Within DD-RSH-CAM, Ce_W in 2H-WS2 is found to have a Ce–S nearest-neighbour bond length for charge 0 of 2.58 angstrom, an off-centre displacement of the Ce atom at charge 0 of 0.02 angstrom, a Ce–S nearest-neighbour bond length for charge -1 of 2.59 angstrom and an off-centre displacement of the Ce atom at charge -1 of 0.01 angstrom.